Q: What does PBEsol (partly with r2SCAN force constants) + T-matrix and Boltzmann transport give for a Hf_Ge center in rutile GeO2 (neutral, averaged over directions) (remark: the same calculation in r2SCAN missed its lab check)?
A: The lattice thermal conductivity at 300 K (1e17 defects/cm³) is 44.9 W/(m K), the lattice thermal conductivity at 300 K (1e18 defects/cm³) is 44.7 W/(m K), the lattice thermal conductivity at 300 K (1e19 defects/cm³) is 42.7 W/(m K), the lattice thermal conductivity at 300 K (1e20 defects/cm³) is 32.6 W/(m K) and the lattice thermal conductivity at 300 K (1e21 defects/cm³) is 15.1 W/(m K).

Task: estimate the transition-state theory on rev-vdW-DF2//r2SCAN+rVV10 (no better than guessing on published processes) result for the initial uptake of MoCl5 after the inhibitor N,N-dimethylaniline (100 Pa; a layer with a one-molecule gap in each cell wherever it stays) on pristine W(110) compared with an amorphous Si3N4 surface carrying 4.3 NH2 and 4.3 NH groups per nm² (precursor at 10 Pa) (remark: this method missed its lab check on sticking probabilities; first steps on ideal surfaces, not a film's selectivity; one patch of a glass that a learned potential made; the slab has a lower form; this approach missed its lab check on selectivity; uptake on Si3N4 may be too high; uptake on W(110) may be too high).
Answer: log10 of the uptake rate on W(110) over that on Si3N4 (250 °C) 0.0 and log10 of the uptake rate on W(110) over that on Si3N4 (400 °C) 0.5

Q: What does scalar-relativistic PBE0 give for an isolated pair of neutral O and Tl atoms (lowest electronic state found, head-on collision, by centre-of-mass energy) (remark: not checked against measurements; lacks spin-orbit coupling, which matters here)?
A: The distance of closest approach (at 1 eV) is 1.544 Å, the distance of closest approach (at 3 eV) is 1.482 Å, the distance of closest approach (at 10 eV) is 1.351 Å, the distance of closest approach (at 30 eV) is 1.174 Å, the distance of closest approach (at 100 eV) is 0.937 Å and the distance of closest approach (at 300 eV) is 0.716 Å.

Q: What does harmonic transition-state theory on rev-vdW-DF2 give for the surface reaction SiF(CH3)2_ads → Si(CH3)2_ads + F_ads on single-crystal W(110) (remark: this method missed its lab check on barriers)?
A: The log10 of the forward rate constant in s⁻¹ (200 °C) is 8.5, the log10 of the forward rate constant in s⁻¹ (300 °C) is 9.3, the log10 of the forward rate constant in s⁻¹ (400 °C) is 9.8 and the log10 of the backward rate constant in s⁻¹ (300 °C, per site at unit coverages) is 9.3.